* ZrIr$_{2}$Pd (P4/mmm): DFT (LDA) (remark: doubtful: it includes the strain energy of another functional's geometry) ΔH$_{f}$ -0.69 eV/atom
* Al$_{5}$P$_{3}$Sb$_{2}$ (R3m): HISS CBM effective mass 0.33 m_0
* BiSeO (I4/mmm): DFT (LDA) mean atomic volume 19.8 A^3/atom
* LaSn$_{2}$ (P-3m1): SG4 ρλ perpendicular to the c-axis 12.09 10⁻¹⁶ Ω m², ρλ along the c-axis 17.93 10⁻¹⁶ Ω m²
* CaTiB4 (P6/mmm): r²SCAN-L mean atomic volume 10.1 A^3/atom
* Ga$_{2}$Al$_{5}$As$_{2}$Sb$_{5}$ (R3m): hybrid DFT (HSE06) (remark: without LO-TO splitting) highest optical phonon frequency at Γ 365 cm-1
* RbKNaAs (F-43m), on the lattice of RbKNaSb: hybrid DFT (HSE06) calculated energy gap 0.60 eV
* Mg$_{3}$ZnSn$_{2}$O$_{8}$ (R-3m): DFT (r2SCAN) CBM effective mass 0.28 m_0